Calculated properties

At the r²SCAN level, Mn3NbHg8 in P3m1 (at 10 GPa) shows a N(E) within ~0.4 eV of EF of 0.386 states/eV per atom, a DOS spin polarization near EF of -10.85 % and a maximum local spin moment of 4.270 μB.

According to HSE, tetragonal F2OTa in No. 123 (remark: doubtful: it includes the strain energy of another functional's geometry) has an enthalpy of formation of -2.81 eV per atom.

According to TPSS, hexagonal CSn in No. 186 (uniaxial [11-20] strain of +1.6%, laterally clamped) has a directionally averaged hole effective mass (harmonic mean) of 0.167 m₀.

According to r²SCAN, trigonal CrIrO6Tl in No. 149 (remark: doubtful) has a lattice parameter along the a axis of 5.108 Å, a length of lattice vector c of 4.736 Å, a ρ of 8.449 g/cm3 and an avg. NN distance rNN of 1.968 Å.

According to GGA-PBEsol, AuIn in Pnma (+3.6% uniaxial strain along [100], other dimensions held) (remark: doubtful) has a strain energy per atom of 9.369 meV/atom.

According to GGA-PBEsol, tetragonal Co4In3Li in No. 123 has a polycrystalline transverse sound velocity of 2.134 km s⁻¹ and a θD from elastic constants of 298.7 K.

According to r²SCAN, Mn2Pt3 in I4/mmm (remark: not the ground state) has a cell volume per atom of 15.1 Å³/atom.

At the PET-MAD-S 1.6 (machine-learned potential) level, tetragonal AsCu3Te4 in No. 121 shows an enthalpy of formation of -0.08 eV per atom.

At the r²SCAN+D3(BJ) level, triclinic C6H3F5O3Se in No. 2 (under 0.5 GPa pressure) (remark: doubtful: two programs disagree under rVV10) shows a unit cell dimension b of 5.101 Å and a length of lattice vector c of 16.90 Å.

According to PBEsol+DMFT, cubic MgNi3O4 in No. 223 has a maximum dynamically screened moment of a d shell in the paramagnetic state of 0.910 μB, a maximum short-time (τ = 0) d-shell moment of 1.444 μB and a quasiparticle mass enhancement of 4.254.

According to r²SCAN, hexagonal C2Mo4PSi in No. 187 has an enthalpy of formation of -0.16 eV per atom.

According to GGA-PBEsol, trigonal H6MgSn in No. 149 has a K0 of 32 GPa.

According to MGGAC, trigonal CuIn2Ni2 in No. 164 (-3% biaxial strain parallel to (0001)) has a N(E) within ~0.2 eV of EF of 0.546 states/eV per atom.

At the GGA-PBEsol level, monoclinic Cl8Cs2Hg2Pd in No. 12 shows an average high-frequency dielectric constant of 3.418 and a n∞ (orientational average) of 1.849.

According to evGW@r²SCAN, rhombohedral HgPb2S4Sn in No. 166 has a calculated E_gap of 0.64 eV.

At the GGA-PBEsol level, monoclinic BiPPt16 in No. 12 shows a cell volume per atom of 15.6 Å³/atom.